At the r2SCAN+rVV10 level, trisilylamine adsorbed on Ge(100)-(2×1), with one OH and one H on each dimer, and every OH on the same side of the row (coverage 0.78 × 10¹⁴ cm⁻², molecular state) (remark: at best metastable, as a reacted form is lower in r2SCAN+rVV10) shows a shortest O-H···N hydrogen bond length, from surface H to acceptor N of 2.09 angstrom and a largest Δr(Si–N) upon adsorption of 0.021 angstrom.